Computed values

crystal; symmetry; functional; remark; ΔE_mix vs. F4̄3m ScHfIrCu and F4̄3m ScHfCoCu [meV atom⁻¹]
Sc2Hf2CoIrCu2; P-4m2; BEEF-vdW; doubtful: it includes the strain energy of another functional's geometry; 1.543